At the r²SCAN+rVV10 level, the (110) surface of S1 Sb1 Se1 Tl1 (P-1, No. 2) shows a surface formation energy of 0.31 J/m^2. According to DFT-r2SCAN, the (12-32) surface of ordered PbZr<sub>0.75</sub>Ti<sub>0.25</sub>O<sub>3</sub> (R3m, No. 160) has a surface formation energy of 0.97 J/m^2. According to DFT-r2SCAN, the (22-43) surface of Ga2 Li1 (P6<sub>2</sub>22, No. 180) has a surface formation energy of 0.50 J/m^2. At the r²SCAN+rVV10 level, the (111) surface of Al1 F6 N1 O1 Zn1 (C2/m, No. 12) (remark: perhaps lowered by a distortion) shows a surface formation energy of 0.66 J/m^2. At the r²SCAN+U level, the (01-15) surface of Ni1 O3 Sn1 (R3c, No. 161) shows a surface formation energy of 1.90 J/m^2. According to DFT-r2SCAN, the (110) surface of Hf1 O13 Pb4 Sn2 Te1 (P2<sub>1</sub>, No. 4) has a surface formation energy of 0.98 J/m^2. At the DFT-r2SCAN level, the (21-32) surface of Ag4 Ba1 Zn1 (P-6m2, No. 187) shows a surface formation energy of 0.75 J/m^2. At the r²SCAN+rVV10 level, the (102) surface of ottemannite Sn2S3 (Pnma) shows a surface formation energy of 0.31 J/m^2. At the DFT-r2SCAN level, the (01-15) surface of B4 C1 Ti3 (R-3m, No. 166) shows a surface formation energy of 3.27 J/m^2. At the DFT-r2SCAN level, the (114) surface of Ge2 Nd1 Zn2 (I4/mmm, No. 139) shows a surface formation energy of 0.70 J/m^2. At the DFT-r2SCAN level, the (01-12) surface of Ti3W4C7 (R-3m) shows a surface formation energy of 3.07 J/m^2. According to DFT-r2SCAN, the (01-12) surface of Al1 Mn4 Si3 (R3, No. 146) has a surface formation energy of 1.81 J/m^2. According to DFT-r2SCAN, the (100) surface of ZrW2O8 (P213) (remark: perhaps lowered by a distortion) has a surface formation energy of 0.60 J/m^2. According to DFT-r2SCAN, the (114) surface of Ba1 F1 Se1 (C2/m, No. 12) has a surface formation energy of 0.27 J/m^2. At the DFT-r2SCAN level, the (01-15) surface of Ag1 Cd1 Nb1 O6 Ti1 (R3, No. 146) shows a surface formation energy of 1.00 J/m^2. According to DFT-r2SCAN, the (20-21) surface of alpha2-Ti<sub>3</sub>Al has a surface formation energy of 2.12 J/m^2. According to DFT-r2SCAN, the (10-11) surface of hexagonal WSi<sub>2</sub> (P6<sub>2</sub>22, No. 180) (remark: may be polar) has a surface formation energy of 2.02 J/m^2. According to DFT-r2SCAN, the (100) surface of ordered Nb<sub>3</sub>Sn<sub>0.25</sub>Ge<sub>0.75</sub> (P-1, No. 2) has a surface formation energy of 1.91 J/m^2. According to DFT-r2SCAN, the (11-24) surface of YTiTaO6 (P-3) has a surface formation energy of 1.08 J/m^2. According to DFT-r2SCAN, the (301) surface of Ga1 Mg5 Tl2 (I4/mcm, No. 140) has a surface formation energy of 0.62 J/m^2. At the r²SCAN+rVV10 level, the (041) surface of K4AuO (Cmcm) shows a surface formation energy of 0.24 J/m^2. According to DFT-r2SCAN, the (10-1) surface of Bi3 La1 Nb2 O11 Sr1 Te1 (P2<sub>1</sub>, No. 4) has a surface formation energy of 0.72 J/m^2. According to r²SCAN+rVV10, the (001) surface of Sc3GeTe2 (Immm) has a surface formation energy of 0.67 J/m^2. At the DFT-r2SCAN level, the (10-10) surface of B1 Lu1 O3 (P-62c, No. 190) shows a surface formation energy of 1.33 J/m^2.